compound & symmetry & system & theory & surface formation energy [J/m^2] \\
\hline
cubic spinel AgIn$_5$S$_8$ & F$\bar{4}$3m & (100)-oriented surface & r2SCAN+rVV10 & 0.52 \\
orthorhombic TeOBr$_2$ & Imm2 & (130)-oriented surface & r2SCAN+rVV10 & 0.16 \\